Simulation summary

| Formula | Space group | Theory | Result |
|---|---|---|---|
| potassium bismuthide (K3Bi) | No. 185 | r2SCAN+rVV10 | mean Bader basin volume (K) 28.7 Å³; mean Bader basin volume (Bi) 88.8 Å³ |
| scandium selenite (Sc2(SeO3)3) | No. 176 | r2SCAN | mean Bader charge (Sc) 2.17 e; mean Bader charge (Se) 2.14 e; mean Bader charge (O) -1.20 e |
| NiMnSc2O6 | P21/c | r2SCAN+U | electron density of states mass 5.0 m_e; effective density of conduction states at 300 K 2.8e+20 per cm³; distance to the next conduction band of its spin 0.00 eV; distance to the conduction bottom of the other spin 0.65 eV; hole mass 2.1 m_e; hole density of states mass 2.4 m_e |
| BaCaHgSb2 | No. 36 | r2SCAN+rVV10 | formation energy -1.00 eV per atom |